Task: estimate the DFT-r2SCAN result for Ge2Mn [I4/mmm] (remark: doubtful).
Answer: elastic constant C44 39.57 GPa, ν (Hill average) 0.156, longitudinal sound speed in the polycrystalline material 3.747 km/s, polycrystalline shear wave velocity 2.393 km/s and θD^el 313.1 K

Task: estimate the DFT-PBEsol result for F3TlYb [Pm-3m].
Answer: elastic constant C44 18.68 GPa, median photon energy of the optical transitions 7.689 eV, ν (Hill average) 0.308, longitudinal sound speed in the polycrystalline material 3.592 km/s, polycrystalline shear wave velocity 1.892 km/s and θD^el 248.2 K